Calculations on zinc-blende mercury(II) selenide (F$\bar{4}$3m) ((001) plane strained biaxially by +1.5%) with Stillinger-Weber (force field) yield a strain energy of 2.394 meV atom⁻¹ and an average in-plane normal stress (+ tensile, − compressive) of 0.899 GPa.

Calculations on Hf3ZrO8 (I-42m) (+1.5% biaxial strain in the (100) plane) with DFT (PBE) yield a strain energy of 5.382 meV atom⁻¹ and an average in-plane normal stress (+ tensile, − compressive) of 5.266 GPa.